Computed values

cubic ZrN (zirconium mononitride) (#225), substitutional calcium impurity at the zirconium site (Ca_Zr) / r2SCAN / q_Bader(Ca): 1.34 e / atomic magnetic moment of calcium: 0 Bohr magnetons / relaxation volume: 2.9 Å³ / closest Ca-N contact: 2.36 Å
P4mm PbZr0.5Ti0.5O3(001) ferroelectric capacitor with LaO-terminated LaNiO3(001) top and bottom electrodes in short circuit, 17 cation planes thick, ending in (Zr,Ti)O2, ordered alloy, cubic perovskite LaNiO3 strained to fit the film, abrupt single-domain model, planes counted from the interface that the polarization points away from / r2SCAN+rVV10 (remark: not checked against measurements; the electrode is strained by up to 5.1%) / layer-averaged cation Bader charge (cation layer 7): 2.47 e / layer-averaged cation Bader charge (cation layer 8): 1.40 e / layer-averaged cation Bader charge (cation layer 9): 2.47 e / layer-averaged cation Bader charge (cation layer 10): 1.41 e / layer-averaged cation Bader charge (cation layer 11): 2.47 e / layer-averaged cation Bader charge (cation layer 12): 1.41 e
surface reaction CH3CH(CH3)OH_ads → CH3C(CH3)OH_ads + H_ads on Ir(111) with 2.9 × 10¹⁴ cm⁻² of preadsorbed PF3, slab area 1.03 × 10⁻¹⁴ cm² per cell / harmonic transition-state theory on RPBE//rev-vdW-DF2 (remark: may be too fast, as any rise to the separated fragments isn't counted) / log10(k_1/s⁻¹), forward step, T = 200 °C: 5.3 / log10(k_1/s⁻¹), forward step, T = 300 °C: 6.8 / log10(k_1/s⁻¹), forward step, T = 400 °C: 7.8
gaseous Ta(iPr)F4, name: tetrafluoro(isopropyl)tantalum / binary-encounter-Bethe (BEB) theory on G0W0 levels//ωB97X-D3(BJ) (remark: not checked against measurements) / total ionization cross section at an incident electron energy of 12 eV: 0.142 Å² / total ionization cross section at an incident electron energy of 15 eV: 0.794 Å² / total ionization cross section at an incident electron energy of 20 eV: 3.90 Å² / total ionization cross section at an incident electron energy of 30 eV: 9.32 Å² / total ionization cross section at an incident electron energy of 50 eV: 14.5 Å² / total ionization cross section at an incident electron energy of 70 eV: 16.3 Å²
gas-phase reaction Al(CH3)3 + SiCl(OSiH3)3 → Al(CH3)2Cl + Si(CH3)(OSiH3)3, second reactant: a molecular model of a chloride; surface modeled: silica / transition-state theory with Eckart tunneling on PBE0-D3(BJ)//ωB97X-D3(BJ) (remark: not checked against measurements) / log10 of the bimolecular rate constant in cm³/(molecule·s) at 100 °C (high-pressure limit): -26.3 / log10 of the bimolecular rate constant in cm³/(molecule·s) at 200 °C (high-pressure limit): -24.2 / log10 of the bimolecular rate constant in cm³/(molecule·s) at 300 °C (high-pressure limit): -22.7 / log10 of the bimolecular rate constant in cm³/(molecule·s) at 400 °C (high-pressure limit): -21.6
nonpolar orthorhombic Pbcn polymorph of HfO2 at cation fractions of 6.25% Ba and 6.25% W, zero stress, one Hf28Ba2W2O64 special quasirandom structure (SQS) / PBEsol (remark: not checked against measurements) / relative energy with respect to the ferroelectric Pca2_1 phase: 8.7 meV per formula unit
Pca2_1 HfO2:Ca with 3.12% Ca on the cation sublattice and 1.56% compensating plus 3.12% uncompensated V_O on the O sublattice, zero stress, one Hf31CaO61 special quasirandom structure (SQS) / r2SCAN (remark: not checked against measurements) / lattice parameter a: 5.250 Å / lattice parameter b: 5.028 Å / unit-cell edge c: 5.064 Å
SiH2Cl2 on the AlN(0001) surface with 3/4 ML OH and 1/4 ML H2O on the top Al atoms, coverage 1.00 per nm², reacted: split into SiH2Cl (on O) and Cl (unbound), 1 Si-Cl bond opened / ωB97M-V//r2SCAN+rVV10 (remark: not checked against measurements; the slab has an unscreened polarization field; the surface is metastable, as it has a lower form; other products may be lower) / energy change on reactive adsorption of the gas-phase molecule (negative if exothermic): -1.22 eV